According to RPBE//rev-vdW-DF2, the reaction NH2* + O* → NH* + OH* on the Ru(0001) surface (remark: not checked against measurements) has an energy change of the surface reaction, each species adsorbed on its own of 0.12 eV.